Calculated properties

* a-In–Ga–Zn–O with cation ratio In:Ga:Zn = 3:1:1, In atom (neighbours O at 2.07, 2.07, 2.11, 2.19 and 2.22 Å; nearest metal Zn at 3.06 Å; 2.64 Å from the defect) at interstitial H (charge +1; as a hydroxyl; nearest metals In at 2.6 Å, Ga at 2.7 Å, In at 2.7 Å, In at 2.8 Å and In at 2.8 Å): r2SCAN (remark: not checked against measurements; a learned potential made the glass; without the cell's charged background, about 0.2 eV higher per unit of positive charge; with the core hole its sign may differ) initial-state In 1s core-level binding energy shift relative to the In average in the defect-free film 0.09 eV, ΔEB(In 1s, initial state) with respect to the same site in the defect-free cell 0.35 eV
* 4H-silicon carbide, Mg atom occupying a Si lattice site complexed with a Mg atom occupying a Si lattice site, 4H polytype, charge 0, spin 2, on the hexagonal site of Si and the quasi-cubic site of Si, about C1 symmetry, nucleus: C with 3 Si at 1.84 to 1.85 Å and 1 Mg at 2.11 Å, 3.25 Å from the atom with the most spin: HSE06 (remark: a state with opposed spins is lower; the ground state is unsure) A_iso(¹³C) 9.82 MHz, axial component b of the carbon-13 hyperfine tensor (A∥ = a + 2b) 6.28 MHz, net unpaired spin inside the atomic Voronoi polyhedron 0.279 electrons, site-projected net spin of s character (PAW sphere) 0.011 electrons, integrated p spin density inside the atomic PAW sphere 0.155 electrons
* InP in P63mc, wurtzite structure, in shear on (0001) along [1-100], other stresses relaxed: r2SCAN relative volume change at 21% shear strain -1.4 %, relative volume change at 24.5% shear strain -2.0 %, relative volume change at 28% shear strain -2.8 %, relative volume change at 31.5% shear strain -3.6 %, relative volume change at 35% shear strain -4.5 %, relative volume change at 38.5% shear strain -5.5 %
* clean MgO(100) slab, surface O atom (bonded to 4 Mg, and to Si of the adsorbate; 0.7 Å above the adsorbate-free surface's top heavy atom) beside the adsorbed product of the step Si2Cl6 → SiCl3* + SiCl3* (SiCl3 = trichlorosilyl), coverage 0.71 per nm²: r2SCAN ΔSCF on r2SCAN+rVV10 geometries (remark: its lab check passed, but had no case like this; the product may have lower forms) EB(O 1s) (adsorbate-free surface E_vac = 0, calibrated to one experimental line) 536.49 eV, O 1s binding energy shift relative to the substrate peak 2.62 eV, O 1s CLS in the initial-state approximation, relative to the substrate peak 2.70 eV, final-state term of ΔEB(O 1s) relative to the substrate peak -0.08 eV
* a 3-atom Nb cluster on bare TiC(100), lowest form found, unreacted with the surface: RPBE (remark: the same calculation in r2SCAN+rVV10 missed its lab check; rests on an intact structure that is metastable against reacting with the surface) binding energy per atom relative to isolated adatoms (positive = bound) 0.79 eV, dissociation energy for loss of one atom as an isolated adatom 1.48 eV, E_f/atom, referenced to the bulk metal 1.33 eV, Eb/n relative to isolated gas-phase atoms (positive = bound) 5.06 eV
* gaseous HfMe(OMe), name: methoxo(methyl)hafnium: binary-encounter-Bethe (BEB) theory on G0W0 levels//ωB97X-D3(BJ) (remark: not checked against measurements) Maxwellian EII rate coefficient at kT_e = 2 eV 2.1e-15 m³/s, Maxwellian EII rate coefficient at kT_e = 3 eV 9e-15 m³/s, Maxwellian EII rate coefficient at kT_e = 5 eV 3.6e-14 m³/s, Maxwellian EII rate coefficient at kT_e = 10 eV 1.3e-13 m³/s
* a-In–Ga–Zn–O with cation ratio In:Ga:Zn = 1:4:1, O atom (of a hydroxyl; neighbours Zn at 1.90 Å (which has 4 O), Zn at 1.95 Å (4 O), Ga at 2.26 Å (5 O); H at 1.005 Å; 1.01 Å from the defect) at interstitial H (charge +1; as a hydroxyl; nearest metals Ga at 2.3 Å, Zn at 2.4 Å, Zn at 2.4 Å, Ga at 2.7 Å and Ga at 3.0 Å), 1 eV broadening, energy scale calibrated to ZnO's measured peak: r2SCAN with half a core hole (remark: such values missed their lab check; a learned potential made the glass) oxygen K-edge photoabsorption onset (defined by σ reaching 0.25 Mb) 533.99 eV, center of gravity of the O K-edge absorption from 528 to 548 eV 540.65 eV, O K-edge XAS peak position (1st of 3 peaks) 536.2 eV, O K-edge absorption peak energy (2nd of 3 peaks) 540.8 eV, O K-edge absorption peak energy (3rd of 3 peaks) 545.2 eV
* Si3H8* → SiH3SiH2SiH2* + H* on CoSi2(111), Si-terminated, 1.3 iPr-amd nm⁻² precoverage, 1.49 nm² cell, iPr-amd: N,N'-diisopropylacetamidinate: harmonic transition-state theory on RPBE//rev-vdW-DF2 (remark: the reactant is unbound in this method, so this means little) log10 of the forward rate constant in s⁻¹ at 200 °C -4.9, log10 of the forward rate constant in s⁻¹ at 300 °C -2.0, log10 of the forward rate constant in s⁻¹ at 400 °C 0.0
* dicobalt hexacarbonyl tert-butylacetylene adsorbed on hydroxylated bixbyite In2O3(111), with 3.4 bridging OH per nm², coverage 0.56 per nm², intact: ωB97M-V//r2SCAN+rVV10 (remark: not checked against measurements; a bond of the surface opens) adsorbate binding energy Eb (more negative = stronger binding) -1.10 eV
* polar orthorhombic (Pca21) HfO2 with Sr on 3.12% of the cation sites and Ta on 6.25% of the cation sites, stress-free, one quasi-random Hf29Ta2SrO64 cell, lowest unconstrained path found for polarization reversal in 32 formula units: r2SCAN (remark: not checked against measurements) energy barrier for polarization reversal 62.7 meV per formula unit
* the aqueous cleavage of the In-N bond of In(OH)2(H2O)-NHIn(OH)2(H2O) (a cluster model of InN) by H3PO4, 3 further explicit waters, etchant at 1 mol/L, a path on which the metal first binds the new group: r2SCAN-D4/SMD//B3LYP-D4 (remark: this method missed its lab check; the change with temperature is unreliable; the metal has fewer neighbors than in many solids, so may react far more easily than its film; the metal may hold too few waters; ωB97M-V's barriers on metals are below measured ones; forms with a further bridge, which can be much lower, were left out) per-bond log10 TST rate (rate in s⁻¹) for 1 M etchant at T = 80 °C 1.8
* a-In–Ga–Zn–O with cation ratio In:Ga:Zn = 3:2:1, Ga atom (bonded to 5 O; 3.32 Å from the defect) at an O vacancy holding one H (charge -1; as H on metal; the missing O was bonded to 2 In and 1 Ga; nearest metals Ga at 1.7 Å, In at 1.8 Å, In at 2.2 Å, Ga at 3.1 Å and Ga at 3.4 Å): r2SCAN (remark: such values missed their lab check; a learned potential made the glass; it may ionize in a larger cell; metals trap two of the electrons, and in HSE06 such forms are almost never as stable as charge +1) NQCC C_Q for Ga-71 16.2 MHz, electric field gradient asymmetry parameter 0.79